Ga4As3Bi (space group P-43m, #215); WC; compression modulus: 58 GPa
WRh2Al3 (space group P4/mmm, #123); PET-OMat-S (machine-learned potential); compression modulus: 189 GPa
CuAg4Zn4 (space group I4/mmm, #139); MACE-MPA-0 (machine-learned potential); compression modulus: 86 GPa
ScRhPtSn (space group I-4m2, #119); PET-OMAD-S (machine-learned potential); compression modulus: 159 GPa
SrZn4Ge3 (space group P4/mmm, #123); MACE-MPA-0 (machine-learned potential); compression modulus: 55 GPa
MnCo2Al4 (space group R-3m, #166); PET-OMat-S (machine-learned potential); compression modulus: 139 GPa
AuInGa4Se8 (space group P-42m, #111); PET-OMAD-S (machine-learned potential); compression modulus: 38 GPa
FrRb2Ag3Sb2 (space group R-3m); DFT (r2SCAN); compression modulus: 19 GPa
TiTaFeIr (space group F-43m, #216); DFT-PBEsol; compression modulus: 235 GPa
AuGaS2 (space group P42/m, #84), in the AuAlS2 lattice; DFT-PBEsol (remark: doubtful: it relaxed to a cell whose proportions differ from the given one's by over 8%); compression modulus: 15 GPa
ZrW2VC4 (space group C2/m, #12); MACE-MPA-0 (machine-learned potential); compression modulus: 305 GPa
Sr2In (space group P-62m); DFT (r2SCAN); compression modulus: 23 GPa
HfTa3CN2 (space group Imm2, #44); PET-OMAD-S (machine-learned potential); compression modulus: 272 GPa
TiIrSi (space group Pnma, #62); PET-MAD-S 1.6 (machine-learned potential); compression modulus: 190 GPa
half-Heusler LiInSi; MACE-MPA-0 (machine-learned potential); compression modulus: 52 GPa
Cs2TaBr6 (space group Fm-3m, #225); WC; compression modulus: 13 GPa